Simulation summary

When tetragonal AlInTe2 [I4/mcm, No. 140] is calculated with r2SCAN+rVV10, the number of electrons in occupied 5s states per In atom is 1.8, the indium 5s band centre (filled states only, valence band top at zero) is -3.80 eV, the number of electrons in occupied 5p states per In atom is 1.2, the number of electrons in occupied 3p states per Al atom is 1.8, the number of electrons in occupied 5s states per Te atom is 1.7 and the tellurium 5s band centre (filled states only, valence band top at zero) is -11.23 eV.